Computed values

* CsAgCO3 in Ibca: DFT (r2SCAN) enthalpy of formation -1.40 eV per atom
* pyrochlore Gd₂Mo₂O₇: DFT (r2SCAN) enthalpy of formation -2.85 eV per atom
* Ca2 Ga3 Zn1 in Cm: DFT (r2SCAN) enthalpy of formation -0.55 eV per atom
* α-lithium aluminate: DFT (r2SCAN) enthalpy of formation -2.98 eV per atom; vs measured: LiAlO2 (γ, P41212): formation enthalpy = -1188.7 kJ/mol, or -3.0799 eV/atom (298.15 K, solution calorimetry)